At the PET-OMAD-S (machine-learned potential) level, VPO5 in P4/nmm (starting from the P4/n structure) shows a shear modulus (VRH average) of 31.58 GPa, a VRH-averaged elastic modulus E of 78.43 GPa, a second-order elastic constant C11 of 241.0 GPa, a second-order elastic constant C12 of 89.96 GPa, a second-order elastic constant C13 of 15.48 GPa and a second-order elastic constant C33 of 18.79 GPa.